DFT results

Zr3TiNb3N8 (R-3m, #166), point defect V_Zr^0, simulation box of 30 atoms; DFT-r2SCAN; average outward movement of the atoms coordinating the defect site 0.086 Å; greatest distance moved by any host atom 0.145 Å